Simulation summary

Formula; Case; Theory; Remark; Result
pristine hexagonal La2O3(0001); Cl atom (bonded to Mo) of intact adsorbed MoO2Cl2, adsorbed at a surface density of 0.83 × 10¹⁴ per cm²; r2SCAN ΔSCF on r2SCAN+rVV10 geometries; not checked against measurements; initial-state term of ΔEB(Cl 2p3/2) relative to Cl attached to Mo in MoO2Cl2 gas -2.33 eV
bare monoclinic HfO2(-111); "Cl atom (in Cl5W; bonded to W; Cl-W 2.26 Å; one of 2 alike) of reacted WCl6 (split into Cl5W (on Hf and O) and Cl (on Hf)), coverage 0.76 per nm²"; r2SCAN ΔSCF on r2SCAN+rVV10 geometries; "not checked against measurements; other products may be lower"; initial-state term of ΔEB(Cl 2p3/2) relative to Cl attached to W in WCl6 gas -0.20 eV
AlN(0001) with 75% NH2 and 25% NH3 on the top-layer Al sites; "Cl atom (in ClF, which has no bond to the surface; bonded to F; accepting 2 H bonds from N) of reacted ClF3 (split into ClF2 (with no bond to the surface) and F (on H)), adsorbed at a surface density of 1.00 × 10¹⁴ per cm²"; r2SCAN ΔSCF on r2SCAN+rVV10 geometries; "not checked against measurements; the slab has an unscreened polarization field; other products may be lower"; initial-state Cl 2p3/2 chemical shift referenced to Cl bonded to 3 F atoms in the free ClF3 molecule -6.73 eV